tungsten trisulfide [P4/ncc], neutral S-on-W antisite (S_W), W-rich limit, 32-atom supercell / DFT (PBE) / defect formation enthalpy ΔHf 3.9 eV
berndtite (tin disulfide) [P-3m1], 2D sheet, 1L nanosheet / r²SCAN+rVV10 / VBM depth below vacuum 7.1 eV [observed: SnS2 (P-3m1): ionisation energy = 6.44 eV (single crystal, 300 K, slight surface contamination, possible band bending, XPS)]
GaAl2P3 [I-4m2], (100) surface, 5.8 Å film / DFT (PBE) / surface energy per unit area 0.9 J/m2
Hf4S4TeSe3 [P1] / r²SCAN+D3(BJ) / direction-averaged hole mass mh (harmonic mean) 0.297 m_e / ΔH_mix relative to HfSSe (C2/m) and HfSTe (C2/m) 5.545 meV/atom
HfTaS3Se [P3m1] / DFT-LDA / electronic DOS in a window of about ±0.4 eV centered on the Fermi energy 0.322 states/eV per atom
lithium hexafluorostannate(10-10) surface [P-31m], 17.5 Å slab / r²SCAN+D3(BJ) / theoretical band-gap energy 6.4 eV
SnPbS2 [P4/mmm] / DFT-LDA / volume per atom 24 Å^3/atom
VSn2S6 [C2/m], 2D sheet, 2-layer-thick film / PBE+D3(BJ) / electron work function 5.9 eV
TaNbCN [P3m1] / DFT (PBEsol) / electronic DOS in a window of about ±0.4 eV centered on the Fermi energy 0.379 states/eV per atom
CdCrSe2(11-20) surface [R3m], 8.3 Å slab / WC / electron work function 4.9 eV
Rb2BrI [P4/mmm], (110) surface, 7.1 Å film / PBE+D4 (remark: doubtful: it includes the strain energy of another functional's geometry) / surface energy per unit area 0.1 J/m2
TaWSe4 [Pmmn], sheet, 2 layers / r2SCAN meta-GGA / electron work function 5.5 eV
PbSiGe2 [R3m] / DFT (PBEsol) / volume per atom 26 Å^3/atom
Zr3CuPd3Si2 [P-62m] / WC / electronic DOS in a window of about ±0.4 eV centered on the Fermi energy 0.539 states/eV per atom
InAlSb2 [R3m], neutral Sb vacancy (V_Sb) (next to 3 Al and 1 In), supercell size: 28 atoms, reference: pure elements / r2SCAN meta-GGA / defect formation enthalpy ΔHf 3.6 eV
Pt2SSe3 [Pm] / DFT-LDA / electronic DOS in a window of about ±0.2 eV centered on the Fermi energy 0.163 states/eV per atom
Ba2SrTi3O9 [Pm], neutral Ba vacancy (V_Ba), 30 atoms per supercell / revTPSS (remark: doubtful: the moment doesn't fit the electron count, so bands are partly filled on this k-mesh) / theoretical width of the largest electronic gap close to EF 2.226 eV / theoretical gap between the highest occupied and lowest unoccupied levels 0.000 eV
titanium dioxide(10-11) surface [P3121], 3.9 Å slab / DFT-LDA / theoretical band-gap energy 2.5 eV [observed: TiO2 (TiO2(B)): band gap = 3.0 eV (n-type)]
Zr2Al(101) surface [I4/mcm], 12.7 Å slab / DFT-LDA / electron work function 3.9 eV
ilmenite-type zinc metatitanate(0001) surface [R-3], 4.7 Å slab / DFT (PBE) / electron affinity (EA) 3.2 eV
β-mercury sulfide(110) surface, 16.6 Å slab / DFT-LDA / VBM depth below vacuum 5.7 eV [observed: HgS (phase not stated): ionisation energy = 5.9 eV (photoelectric threshold)]
RuNi2Si6 [Immm], neutral Si-on-Ni antisite (Si_Ni), 36 atoms per supercell / r2SCAN meta-GGA / electronic DOS in a window of about ±0.4 eV centered on the Fermi energy 0.206 states/eV per atom
In2AlGaS6 [R3], Sn substituting for In (site 1 of 2), 1 in 6 / SCAN (remark: doubtful: the moment doesn't fit the electron count, so bands are partly filled on this k-mesh) / theoretical width of the largest electronic gap close to EF 1.006 eV / theoretical gap between the highest occupied and lowest unoccupied levels 0.000 eV
Rb4Pd3Ni3S8 [C2], Al substituting for Ni (site 3 of 3), 1 in 6 / r²SCAN+rVV10 (remark: doubtful: it includes the strain energy of another functional's geometry) / ΔE_sub -0.3 eV